Relaxed structures from a DFT study of the reaction H2O → OH* + H* (dissociative adsorption) on bare monoclinic WO3(001)

They can include metastable forms and reference structures, such as a clean host or a free molecule. Learned potentials proposed many of the starting structures, and made any amorphous part.

A slab (2 H, 97 O and 32 W atoms), relaxed in r2SCAN+rVV10 with the first 64 atoms held:
131
Lattice="10.4162 0 0 -0.0416 10.4161 0 0 0 30" pbc="T T F"
O 4.424 1.112 6
O 9.318 1.441 6.007
O 9.612 6.32 6
O 4.089 6.649 6.007
W 4.149 1.048 7.661
W 9.277 1.123 7.662
O 8.126 4.812 7.746
O 2.88 4.854 7.699
W 4.048 6.331 7.662
W 9.336 6.256 7.661
O 2.897 10.02 7.746
O 8.067 10.062 7.699
O 2.665 2.281 7.782
O 5.561 5.127 7.781
O 7.852 7.489 7.782
O 0.332 10.335 7.781
O 7.856 2.3 8.171
O 0.109 2.528 8.24
O 5.28 2.561 8.194
O 0.368 5.108 8.168
O 2.628 7.508 8.171
O 5.297 7.737 8.24
O 0.051 7.769 8.194
O 5.555 10.316 8.168
W 1.564 3.659 8.407
W 6.673 3.763 8.408
W 6.751 8.867 8.407
W 1.444 8.971 8.408
O 9.296 0.739 9.964
O 3.805 1.02 9.976
O 4.067 5.947 9.964
O 8.992 6.228 9.976
O 1.916 3.687 10.095
O 6.723 4.072 10.104
O 7.103 8.895 10.095
O 1.494 9.28 10.104
W 4.215 0.994 11.665
W 9.344 1.102 11.664
O 0.459 2.131 11.727
O 5.624 2.179 11.666
O 8.207 2.538 11.728
O 0.05 4.708 11.725
W 9.402 6.202 11.665
W 4.115 6.31 11.664
O 5.646 7.339 11.727
O 0.395 7.387 11.666
O 2.979 7.746 11.728
O 5.237 9.916 11.725
O 3.039 2.491 12.233
O 5.211 4.751 12.222
O 2.626 5.152 12.223
O 8.226 7.699 12.233
O -0.018 9.959 12.222
O 7.813 10.36 12.223
W 1.601 3.622 12.293
W 6.707 3.693 12.293
O 7.883 5.107 12.284
W 6.788 8.83 12.293
W 1.478 8.902 12.293
O 2.654 10.315 12.284
O 4.554 1.029 13.857
O 9.432 1.367 13.868
O 9.741 6.237 13.857
O 4.203 6.575 13.868
O 6.74 3.246 13.974
O 1.198 3.589 13.987
O 1.513 8.457 13.977
O 6.385 8.797 13.986
W 9.465 0.911 15.547
W 4.15 0.988 15.548
O 3.063 4.715 15.542
W 4.24 6.118 15.546
O 8.245 9.925 15.541
O 2.717 2.123 15.592
O 8.322 4.669 15.611
O 5.746 5.078 15.603
W 9.337 6.195 15.56
O 7.915 7.344 15.612
O 3.098 9.875 15.6
O 0.512 10.284 15.609
O 7.969 2.08 16.117
O 5.291 2.489 16.12
O 0.488 5.116 16.129
O 2.747 7.288 16.122
O 0.079 7.696 16.133
O 5.668 10.333 16.115
O 0.133 2.434 16.183
W 6.823 3.505 16.174
W 1.538 3.613 16.167
O 5.324 7.643 16.181
W 1.603 8.716 16.17
W 6.721 8.83 16.176
O 9.442 0.513 17.715
O 4.247 5.72 17.715
O 3.817 0.928 17.756
O 1.998 3.56 17.848
O 9.016 6.141 17.752
O 6.864 3.879 17.871
O 7.13 8.83 17.865
O 1.685 9.128 17.864
W 9.497 0.832 19.41
W 4.182 0.97 19.443
W 4.293 6.045 19.409
W 9.413 6.194 19.448
O 0.455 7.328 19.397
O 0.189 4.678 19.465
O 0.469 2.031 19.63
O 5.621 2.095 19.589
O 8.304 2.295 19.624
O 5.67 7.262 19.623
O 3.107 7.52 19.625
O 5.329 9.929 19.691
O 8.278 7.569 20.002
O 0.147 9.88 20.023
O 3.057 2.316 20.098
W 1.581 3.586 20.099
O 5.388 4.696 20.066
O 8.08 4.943 20.104
O 2.82 5.008 20.058
W 1.68 8.688 20.098
O 8 10.227 20.114
W 6.923 3.496 20.155
W 6.79 8.781 20.168
O 2.83 10.157 20.19
O 9.974 6.149 21.687
O 1.509 8.227 21.732
O 6.89 3.161 21.81
O 1.184 3.656 21.754
O 6.524 8.682 21.831
H 0.199 6.842 21.939
H 10.355 5.307 21.986

A slab (2 H, 97 O and 32 W atoms), relaxed in r2SCAN+rVV10 with the first 64 atoms held:
131
Lattice="10.4162 0 0 -0.0416 10.4161 0 0 0 30" pbc="T T F"
O 4.424 1.112 6
O 9.318 1.441 6.007
O 9.612 6.32 6
O 4.089 6.649 6.007
W 4.149 1.048 7.661
W 9.277 1.123 7.662
O 8.126 4.812 7.746
O 2.88 4.854 7.699
W 4.048 6.331 7.662
W 9.336 6.256 7.661
O 2.897 10.02 7.746
O 8.067 10.062 7.699
O 2.665 2.281 7.782
O 5.561 5.127 7.781
O 7.852 7.489 7.782
O 0.332 10.335 7.781
O 7.856 2.3 8.171
O 0.109 2.528 8.24
O 5.28 2.561 8.194
O 0.368 5.108 8.168
O 2.628 7.508 8.171
O 5.297 7.737 8.24
O 0.051 7.769 8.194
O 5.555 10.316 8.168
W 1.564 3.659 8.407
W 6.673 3.763 8.408
W 6.751 8.867 8.407
W 1.444 8.971 8.408
O 9.296 0.739 9.964
O 3.805 1.02 9.976
O 4.067 5.947 9.964
O 8.992 6.228 9.976
O 1.916 3.687 10.095
O 6.723 4.072 10.104
O 7.103 8.895 10.095
O 1.494 9.28 10.104
W 4.215 0.994 11.665
W 9.344 1.102 11.664
O 0.459 2.131 11.727
O 5.624 2.179 11.666
O 8.207 2.538 11.728
O 0.05 4.708 11.725
W 9.402 6.202 11.665
W 4.115 6.31 11.664
O 5.646 7.339 11.727
O 0.395 7.387 11.666
O 2.979 7.746 11.728
O 5.237 9.916 11.725
O 3.039 2.491 12.233
O 5.211 4.751 12.222
O 2.626 5.152 12.223
O 8.226 7.699 12.233
O -0.018 9.959 12.222
O 7.813 10.36 12.223
W 1.601 3.622 12.293
W 6.707 3.693 12.293
O 7.883 5.107 12.284
W 6.788 8.83 12.293
W 1.478 8.902 12.293
O 2.654 10.315 12.284
O 4.554 1.029 13.857
O 9.432 1.367 13.868
O 9.741 6.237 13.857
O 4.203 6.575 13.868
O 6.739 3.248 13.976
O 1.2 3.593 13.988
O 1.507 8.457 13.975
O 6.381 8.801 13.986
W 4.14 0.987 15.546
O 3.063 4.719 15.543
W 4.235 6.128 15.548
W 9.329 6.203 15.547
O 8.239 9.936 15.548
W 9.463 0.918 15.56
O 2.718 2.134 15.601
O 8.316 4.677 15.606
O 5.738 5.083 15.598
O 7.905 7.349 15.593
O 3.086 9.874 15.598
O 0.509 10.288 15.626
O 7.972 2.099 16.131
O 5.293 2.487 16.12
O 0.479 5.128 16.116
O 2.737 7.284 16.112
O 0.064 7.7 16.125
O 5.661 10.332 16.122
O 0.141 2.443 16.191
W 6.813 3.513 16.166
W 1.536 3.631 16.169
O 5.316 7.646 16.182
W 1.594 8.714 16.178
W 6.718 8.833 16.172
O 9.449 0.529 17.741
O 3.805 0.919 17.726
O 4.234 5.726 17.748
O 9.001 6.157 17.726
O 1.985 3.636 17.855
O 6.834 3.932 17.858
O 7.14 8.799 17.858
O 1.678 9.073 17.877
W 9.544 0.863 19.449
W 4.18 0.954 19.409
O 8.297 2.368 19.432
W 4.309 6.038 19.445
W 9.369 6.183 19.41
O 0.52 2.077 19.458
O 5.631 2.083 19.555
O 0.157 4.722 19.61
O 0.419 7.288 19.587
O 5.673 7.251 19.634
O 5.328 9.912 19.636
O 3.096 7.49 19.698
O 3.083 2.329 20.038
O 8.282 7.563 20.046
O 0.175 9.885 19.996
W 6.944 3.462 20.084
W 1.605 3.579 20.099
O 5.389 4.671 20.096
O 2.82 4.997 20.142
O 8.063 4.983 20.126
O 7.973 10.254 20.053
W 1.689 8.681 20.17
W 6.803 8.809 20.152
O 2.841 10.167 20.156
O 9.518 1.414 21.677
O 7.039 3.011 21.724
O 1.189 3.383 21.743
O 1.603 8.381 21.828
O 6.519 8.746 21.815
H 10.206 2.059 21.932
H 8.67 1.787 21.975

A slab (2 H, 97 O and 32 W atoms), relaxed in r2SCAN+rVV10 with the first 64 atoms held:
131
Lattice="10.4162 0 0 -0.0416 10.4161 0 0 0 30" pbc="T T F"
O 4.424 1.112 6
O 9.318 1.441 6.007
O 9.612 6.32 6
O 4.089 6.649 6.007
W 4.149 1.048 7.661
W 9.277 1.123 7.662
O 8.126 4.812 7.746
O 2.88 4.854 7.699
W 4.048 6.331 7.662
W 9.336 6.256 7.661
O 2.897 10.02 7.746
O 8.067 10.062 7.699
O 2.665 2.281 7.782
O 5.561 5.127 7.781
O 7.852 7.489 7.782
O 0.332 10.335 7.781
O 7.856 2.3 8.171
O 0.109 2.528 8.24
O 5.28 2.561 8.194
O 0.368 5.108 8.168
O 2.628 7.508 8.171
O 5.297 7.737 8.24
O 0.051 7.769 8.194
O 5.555 10.316 8.168
W 1.564 3.659 8.407
W 6.673 3.763 8.408
W 6.751 8.867 8.407
W 1.444 8.971 8.408
O 9.296 0.739 9.964
O 3.805 1.02 9.976
O 4.067 5.947 9.964
O 8.992 6.228 9.976
O 1.916 3.687 10.095
O 6.723 4.072 10.104
O 7.103 8.895 10.095
O 1.494 9.28 10.104
W 4.215 0.994 11.665
W 9.344 1.102 11.664
O 0.459 2.131 11.727
O 5.624 2.179 11.666
O 8.207 2.538 11.728
O 0.05 4.708 11.725
W 9.402 6.202 11.665
W 4.115 6.31 11.664
O 5.646 7.339 11.727
O 0.395 7.387 11.666
O 2.979 7.746 11.728
O 5.237 9.916 11.725
O 3.039 2.491 12.233
O 5.211 4.751 12.222
O 2.626 5.152 12.223
O 8.226 7.699 12.233
O -0.018 9.959 12.222
O 7.813 10.36 12.223
W 1.601 3.622 12.293
W 6.707 3.693 12.293
O 7.883 5.107 12.284
W 6.788 8.83 12.293
W 1.478 8.902 12.293
O 2.654 10.315 12.284
O 4.554 1.029 13.857
O 9.432 1.367 13.868
O 9.741 6.237 13.857
O 4.203 6.575 13.868
O 6.742 3.253 13.976
O 1.201 3.59 13.989
O 1.512 8.462 13.976
O 6.386 8.799 13.987
W 9.461 0.916 15.548
W 4.152 0.991 15.548
O 3.065 4.714 15.544
W 4.233 6.124 15.548
O 8.247 9.927 15.543
O 2.716 2.121 15.596
O 8.323 4.676 15.634
O 5.743 5.084 15.616
W 9.34 6.203 15.56
O 7.912 7.344 15.604
O 3.098 9.876 15.609
O 0.511 10.293 15.62
O 7.966 2.086 16.113
O 5.289 2.492 16.106
O 0.493 5.12 16.128
O 2.742 7.291 16.116
O 0.076 7.702 16.122
O 5.673 10.334 16.12
O 0.13 2.441 16.184
W 6.819 3.512 16.175
W 1.538 3.615 16.168
O 5.323 7.648 16.183
W 1.601 8.725 16.178
W 6.724 8.83 16.177
O 9.426 0.532 17.724
O 4.22 5.749 17.719
O 3.838 0.937 17.753
O 9.044 6.178 17.755
O 1.995 3.563 17.852
O 6.836 3.859 17.878
O 7.151 8.816 17.864
O 1.671 9.116 17.872
W 4.203 0.917 19.44
W 9.488 0.855 19.418
W 4.277 6.077 19.412
W 9.443 6.14 19.449
O 0.179 4.674 19.46
O 0.452 7.324 19.507
O 0.464 2.047 19.609
O 5.676 7.267 19.595
O 5.34 9.916 19.637
O 5.607 2.099 19.651
O 8.293 2.313 19.664
O 3.105 7.545 19.683
O 2.79 5.032 20.044
O 8.021 4.971 20.041
O 3.067 2.329 20.116
W 1.638 3.555 20.1
O 5.348 4.712 20.079
O 8.292 7.554 20.067
O 0.134 9.906 20.053
O 7.987 10.236 20.108
W 6.885 3.506 20.163
W 1.655 8.702 20.161
W 6.841 8.746 20.16
O 2.819 10.195 20.166
O 1.189 3.65 21.745
O 9.907 5.994 21.718
O 6.895 3.243 21.834
O 1.586 8.365 21.812
O 6.506 8.677 21.816
H 0.002 5.202 21.971
H 9.139 6.037 22.299

A slab (2 H, 97 O and 32 W atoms), relaxed in r2SCAN+rVV10 with the first 64 atoms held:
131
Lattice="10.4162 0 0 -0.0416 10.4161 0 0 0 30" pbc="T T F"
O 4.424 1.112 6
O 9.318 1.441 6.007
O 9.612 6.32 6
O 4.089 6.649 6.007
W 4.149 1.048 7.661
W 9.276 1.123 7.662
O 8.126 4.812 7.746
O 2.88 4.854 7.699
W 4.048 6.331 7.662
W 9.336 6.256 7.661
O 2.897 10.02 7.746
O 8.067 10.062 7.699
O 2.665 2.281 7.782
O 5.56 5.126 7.781
O 7.852 7.489 7.782
O 0.332 10.335 7.781
O 7.856 2.3 8.171
O 0.109 2.528 8.24
O 5.28 2.56 8.194
O 0.368 5.108 8.168
O 2.628 7.508 8.171
O 5.297 7.736 8.24
O 0.051 7.768 8.194
O 5.555 10.316 8.168
W 1.564 3.659 8.407
W 6.672 3.763 8.408
W 6.751 8.867 8.407
W 1.444 8.971 8.408
O 9.296 0.739 9.964
O 3.805 1.02 9.976
O 4.067 5.947 9.964
O 8.992 6.228 9.976
O 1.916 3.687 10.095
O 6.723 4.072 10.104
O 7.103 8.895 10.095
O 1.494 9.28 10.104
W 4.214 0.994 11.665
W 9.344 1.102 11.664
O 0.459 2.131 11.727
O 5.624 2.179 11.666
O 8.207 2.538 11.728
O 0.05 4.708 11.725
W 9.402 6.202 11.665
W 4.115 6.31 11.664
O 5.646 7.339 11.727
O 0.395 7.387 11.666
O 2.978 7.746 11.728
O 5.237 9.916 11.725
O 3.039 2.491 12.233
O 5.211 4.751 12.222
O 2.626 5.152 12.223
O 8.226 7.699 12.233
O -0.018 9.959 12.222
O 7.813 10.36 12.223
W 1.601 3.622 12.293
W 6.707 3.694 12.293
O 7.883 5.107 12.284
W 6.788 8.83 12.293
W 1.478 8.902 12.293
O 2.654 10.315 12.284
O 4.554 1.029 13.857
O 9.432 1.367 13.868
O 9.741 6.237 13.857
O 4.203 6.575 13.868
O 6.74 3.245 13.974
O 1.198 3.589 13.988
O 1.512 8.457 13.977
O 6.385 8.796 13.986
W 9.466 0.911 15.547
W 4.15 0.989 15.548
O 3.063 4.715 15.542
W 4.241 6.118 15.546
O 8.245 9.925 15.541
O 2.718 2.124 15.592
O 8.322 4.669 15.61
O 5.746 5.078 15.602
W 9.337 6.195 15.561
O 7.915 7.344 15.612
O 3.098 9.875 15.6
O 0.513 10.284 15.609
O 7.969 2.081 16.117
O 5.291 2.489 16.121
O 0.488 5.117 16.129
O 2.747 7.289 16.122
O 0.08 7.696 16.134
O 5.668 10.334 16.115
O 0.133 2.434 16.183
W 6.823 3.505 16.173
W 1.538 3.613 16.167
O 5.324 7.643 16.181
W 1.603 8.716 16.171
W 6.721 8.83 16.175
O 9.442 0.514 17.715
O 4.249 5.719 17.714
O 3.818 0.929 17.756
O 1.998 3.56 17.847
O 9.014 6.14 17.751
O 6.865 3.88 17.871
O 7.129 8.83 17.865
O 1.685 9.129 17.865
W 9.497 0.832 19.409
W 4.182 0.972 19.442
W 4.293 6.046 19.407
W 9.414 6.195 19.447
O 0.455 7.328 19.391
O 0.189 4.678 19.464
O 0.469 2.031 19.631
O 5.621 2.096 19.587
O 8.304 2.296 19.623
O 5.67 7.261 19.624
O 3.108 7.521 19.618
O 5.329 9.929 19.692
O 8.279 7.57 20
O 0.147 9.879 20.021
O 3.056 2.317 20.098
W 1.58 3.587 20.099
O 5.389 4.696 20.065
O 8.081 4.944 20.105
O 2.82 5.009 20.057
W 1.68 8.689 20.092
O 8 10.227 20.113
W 6.924 3.498 20.154
W 6.789 8.781 20.168
O 2.83 10.157 20.188
O 9.977 6.153 21.684
O 1.509 8.224 21.725
O 6.89 3.161 21.809
O 1.184 3.657 21.753
O 6.525 8.681 21.831
H 0.204 6.845 21.933
H 10.356 5.31 21.984

A slab (96 O and 32 W atoms), relaxed in r2SCAN+rVV10 with the first 64 atoms held:
128
Lattice="10.4162 0 0 -0.0416 10.4161 0 0 0 30" pbc="T T F"
O 4.424 1.112 6
O 9.318 1.441 6.007
O 9.612 6.32 6
O 4.089 6.649 6.007
W 4.149 1.048 7.661
W 9.277 1.123 7.662
O 8.126 4.812 7.746
O 2.88 4.854 7.699
W 4.048 6.331 7.662
W 9.336 6.256 7.661
O 2.897 10.02 7.746
O 8.067 10.062 7.699
O 2.665 2.281 7.782
O 5.561 5.127 7.781
O 7.852 7.489 7.782
O 0.332 10.335 7.781
O 7.856 2.3 8.171
O 0.109 2.528 8.24
O 5.28 2.561 8.194
O 0.368 5.108 8.168
O 2.628 7.508 8.171
O 5.297 7.737 8.24
O 0.051 7.769 8.194
O 5.555 10.316 8.168
W 1.564 3.659 8.407
W 6.673 3.763 8.408
W 6.751 8.867 8.407
W 1.444 8.971 8.408
O 9.296 0.739 9.964
O 3.805 1.02 9.976
O 4.067 5.947 9.964
O 8.992 6.228 9.976
O 1.916 3.687 10.095
O 6.723 4.072 10.104
O 7.103 8.895 10.095
O 1.494 9.28 10.104
W 4.215 0.994 11.665
W 9.344 1.102 11.664
O 0.459 2.131 11.727
O 5.624 2.179 11.666
O 8.207 2.538 11.728
O 0.05 4.708 11.725
W 9.402 6.202 11.665
W 4.115 6.31 11.664
O 5.646 7.339 11.727
O 0.395 7.387 11.666
O 2.979 7.746 11.728
O 5.237 9.916 11.725
O 3.039 2.491 12.233
O 5.211 4.751 12.222
O 2.626 5.152 12.223
O 8.226 7.699 12.233
O -0.018 9.959 12.222
O 7.813 10.36 12.223
W 1.601 3.622 12.293
W 6.707 3.693 12.293
O 7.883 5.107 12.284
W 6.788 8.83 12.293
W 1.478 8.902 12.293
O 2.654 10.315 12.284
O 4.554 1.029 13.857
O 9.432 1.367 13.868
O 9.741 6.237 13.857
O 4.203 6.575 13.868
O 6.738 3.255 13.977
O 1.205 3.591 13.988
O 1.51 8.464 13.977
O 6.392 8.799 13.988
W 9.464 0.923 15.551
W 4.152 0.99 15.55
O 2.724 2.134 15.616
O 3.065 4.721 15.56
O 8.321 4.674 15.617
O 5.741 5.086 15.627
W 4.236 6.131 15.551
W 9.339 6.198 15.55
O 7.911 7.342 15.617
O 3.092 9.883 15.616
O 8.252 9.928 15.559
O 0.513 10.294 15.627
O 7.969 2.086 16.114
O 5.296 2.493 16.124
O 0.486 5.128 16.114
O 2.741 7.295 16.114
O 0.067 7.7 16.124
O 5.674 10.337 16.115
O 0.132 2.445 16.18
W 6.821 3.513 16.184
W 1.538 3.624 16.181
O 5.319 7.653 16.18
W 1.592 8.721 16.183
W 6.725 8.833 16.182
O 9.451 0.549 17.739
O 3.844 0.927 17.748
O 4.223 5.758 17.739
O 9.032 6.135 17.75
O 1.946 3.605 17.871
O 6.88 3.878 17.884
O 7.133 8.814 17.873
O 1.651 9.085 17.883
W 9.507 0.851 19.437
W 4.188 0.964 19.438
W 4.278 6.059 19.437
W 9.376 6.172 19.44
O 5.649 2.086 19.611
O 0.419 7.294 19.614
O 0.477 2.057 19.657
O 8.321 2.319 19.685
O 0.153 4.717 19.692
O 5.663 7.265 19.659
O 3.091 7.527 19.685
O 5.34 9.925 19.69
O 3.092 2.342 20.057
O 5.38 4.694 20.061
O 2.815 5.02 20.102
O 8.279 7.55 20.059
O 0.151 9.902 20.06
O 8.003 10.229 20.103
W 6.903 3.49 20.184
W 1.605 3.577 20.185
O 8.059 4.977 20.152
W 1.675 8.699 20.185
W 6.792 8.786 20.186
O 2.83 10.186 20.151
O 6.854 3.18 21.84
O 1.341 3.505 21.849
O 1.626 8.391 21.841
O 6.527 8.716 21.849

A slab (2 H, 97 O and 32 W atoms), relaxed in r2SCAN+rVV10 with the first 64 atoms held:
131
Lattice="10.4162 0 0 -0.0416 10.4161 0 0 0 30" pbc="T T F"
O 4.424 1.112 6
O 9.318 1.441 6.007
O 9.612 6.32 6
O 4.089 6.649 6.007
W 4.149 1.048 7.661
W 9.277 1.123 7.662
O 8.126 4.812 7.746
O 2.88 4.854 7.699
W 4.048 6.331 7.662
W 9.336 6.256 7.661
O 2.897 10.02 7.746
O 8.067 10.062 7.699
O 2.665 2.281 7.782
O 5.561 5.127 7.781
O 7.852 7.489 7.782
O 0.332 10.335 7.781
O 7.856 2.3 8.171
O 0.109 2.528 8.24
O 5.28 2.561 8.194
O 0.368 5.108 8.168
O 2.628 7.508 8.171
O 5.297 7.737 8.24
O 0.051 7.769 8.194
O 5.555 10.316 8.168
W 1.564 3.659 8.407
W 6.673 3.763 8.408
W 6.751 8.867 8.407
W 1.444 8.971 8.408
O 9.296 0.739 9.964
O 3.805 1.02 9.976
O 4.067 5.947 9.964
O 8.992 6.228 9.976
O 1.916 3.687 10.095
O 6.723 4.072 10.104
O 7.103 8.895 10.095
O 1.494 9.28 10.104
W 4.215 0.994 11.665
W 9.344 1.102 11.664
O 0.459 2.131 11.727
O 5.624 2.179 11.666
O 8.207 2.538 11.728
O 0.05 4.708 11.725
W 9.402 6.202 11.665
W 4.115 6.31 11.664
O 5.646 7.339 11.727
O 0.395 7.387 11.666
O 2.979 7.746 11.728
O 5.237 9.916 11.725
O 3.039 2.491 12.233
O 5.211 4.751 12.222
O 2.626 5.152 12.223
O 8.226 7.699 12.233
O -0.018 9.959 12.222
O 7.813 10.36 12.223
W 1.601 3.622 12.293
W 6.707 3.693 12.293
O 7.883 5.107 12.284
W 6.788 8.83 12.293
W 1.478 8.902 12.293
O 2.654 10.315 12.284
O 4.554 1.029 13.857
O 9.432 1.367 13.868
O 9.741 6.237 13.857
O 4.203 6.575 13.868
O 6.742 3.246 13.974
O 1.181 3.597 13.985
O 1.516 8.448 13.971
O 6.377 8.802 13.984
W 9.466 0.91 15.546
W 4.154 0.978 15.542
O 2.701 2.106 15.529
O 3.065 4.713 15.516
W 4.242 6.123 15.546
O 8.238 9.926 15.529
O 8.316 4.671 15.647
O 5.744 5.079 15.602
W 9.336 6.199 15.584
O 7.912 7.343 15.606
O 3.103 9.864 15.575
O 0.506 10.279 15.587
O 7.958 2.077 16.111
O 5.269 2.491 16.097
W 1.568 3.583 16.117
O 2.749 7.285 16.127
O 0.089 7.69 16.115
O 5.658 10.338 16.129
O 0.136 2.423 16.183
W 6.812 3.5 16.171
O 0.484 5.079 16.169
O 5.325 7.648 16.173
W 1.606 8.718 16.152
W 6.725 8.833 16.164
O 9.423 0.51 17.709
O 3.717 0.974 17.723
O 4.249 5.734 17.704
O 2.058 3.527 17.797
O 9.051 6.196 17.783
O 7.136 8.839 17.849
O 1.675 9.171 17.831
O 6.808 3.832 17.875
H 0.19 4.614 18.188
O 0.16 4.646 19.158
O 0.416 7.395 19.326
W 4.069 0.909 19.412
W 9.51 0.862 19.398
W 4.296 6.078 19.396
O 0.474 2.066 19.506
O 5.256 9.922 19.511
W 9.223 6.218 19.581
O 5.673 7.273 19.602
O 3.118 7.575 19.602
O 5.564 2.051 19.665
O 8.297 2.339 19.675
W 1.644 3.581 20.043
O 7.93 4.974 20.009
O 2.748 5.086 20.02
O 8.212 7.678 20.008
W 1.582 8.59 20.045
O 3.066 2.382 20.124
O 5.309 4.689 20.065
W 6.73 8.879 20.124
O 0.099 9.934 20.062
O 2.747 10.218 20.126
O 7.925 10.303 20.076
W 6.82 3.41 20.155
O 9.955 6.021 21.314
O 1.109 3.645 21.639
H 0.335 6.412 21.698
O 1.482 8.166 21.688
O 6.833 3.189 21.825
O 6.381 8.824 21.775

A slab (2 H, 97 O and 32 W atoms), relaxed in r2SCAN+rVV10 with the first 64 atoms held:
131
Lattice="10.4162 0 0 -0.0416 10.4161 0 0 0 30" pbc="T T F"
O 4.424 1.112 6
O 9.318 1.441 6.007
O 9.612 6.32 6
O 4.089 6.649 6.007
W 4.149 1.048 7.661
W 9.277 1.123 7.662
O 8.126 4.812 7.746
O 2.88 4.854 7.699
W 4.048 6.331 7.662
W 9.336 6.256 7.661
O 2.897 10.02 7.746
O 8.067 10.062 7.699
O 2.665 2.281 7.782
O 5.561 5.127 7.781
O 7.852 7.489 7.782
O 0.332 10.335 7.781
O 7.856 2.3 8.171
O 0.109 2.528 8.24
O 5.28 2.561 8.194
O 0.368 5.108 8.168
O 2.628 7.508 8.171
O 5.297 7.737 8.24
O 0.051 7.769 8.194
O 5.555 10.316 8.168
W 1.564 3.659 8.407
W 6.673 3.763 8.408
W 6.751 8.867 8.407
W 1.444 8.971 8.408
O 9.296 0.739 9.964
O 3.805 1.02 9.976
O 4.067 5.947 9.964
O 8.992 6.228 9.976
O 1.916 3.687 10.095
O 6.723 4.072 10.104
O 7.103 8.895 10.095
O 1.494 9.28 10.104
W 4.215 0.994 11.665
W 9.344 1.102 11.664
O 0.459 2.131 11.727
O 5.624 2.179 11.666
O 8.207 2.538 11.728
O 0.05 4.708 11.725
W 9.402 6.202 11.665
W 4.115 6.31 11.664
O 5.646 7.339 11.727
O 0.395 7.387 11.666
O 2.979 7.746 11.728
O 5.237 9.916 11.725
O 3.039 2.491 12.233
O 5.211 4.751 12.222
O 2.626 5.152 12.223
O 8.226 7.699 12.233
O -0.018 9.959 12.222
O 7.813 10.36 12.223
W 1.601 3.622 12.293
W 6.707 3.693 12.293
O 7.883 5.107 12.284
W 6.788 8.83 12.293
W 1.478 8.902 12.293
O 2.654 10.315 12.284
O 4.554 1.029 13.857
O 9.432 1.367 13.868
O 9.741 6.237 13.857
O 4.203 6.575 13.868
O 6.74 3.234 13.971
O 1.189 3.583 13.983
O 1.505 8.438 13.975
O 6.385 8.788 13.985
W 9.466 0.899 15.543
W 4.158 0.995 15.543
O 3.075 4.693 15.519
W 4.246 6.096 15.54
O 3.115 9.855 15.542
O 8.243 9.919 15.532
O 2.706 2.104 15.561
O 8.333 4.66 15.612
O 5.762 5.068 15.581
W 9.349 6.182 15.585
O 7.939 7.344 15.642
O 0.516 10.275 15.582
O 7.963 2.069 16.106
O 5.281 2.486 16.123
O 0.512 5.109 16.117
O 2.762 7.277 16.119
W 1.646 8.73 16.119
O 5.663 10.331 16.099
O 0.129 2.423 16.184
W 6.83 3.498 16.163
W 1.541 3.595 16.154
O 5.332 7.627 16.172
O 0.119 7.684 16.184
W 6.715 8.823 16.17
O 9.436 0.496 17.699
O 3.744 0.876 17.714
O 4.271 5.678 17.69
O 2.027 3.534 17.822
O 9.068 6.093 17.79
O 1.725 9.169 17.817
O 6.868 3.859 17.86
O 7.085 8.853 17.862
H 0.401 7.417 18.132
O 0.462 7.311 19.098
W 9.515 0.781 19.401
W 4.121 0.941 19.398
O 0.128 4.562 19.419
W 4.292 5.979 19.391
O 5.645 1.998 19.456
O 3.1 7.514 19.505
O 0.503 1.946 19.616
O 8.338 2.293 19.646
W 9.252 6.068 19.585
O 5.621 7.211 19.673
O 5.26 9.889 19.691
O 8.184 7.572 19.896
O 3.103 2.314 20.042
O 5.335 4.589 20.017
O 2.774 5.022 20.037
W 1.714 8.657 20
O 0.11 9.792 19.969
W 6.848 3.338 20.12
W 1.529 3.587 20.074
O 7.941 4.897 20.11
O 7.962 10.235 20.091
W 6.753 8.788 20.159
O 2.778 10.153 20.184
O 9.976 6.271 21.302
O 1.506 8.105 21.596
O 1.213 3.567 21.731
H 0.29 6.759 21.712
O 6.761 3.002 21.77
O 6.529 8.682 21.828
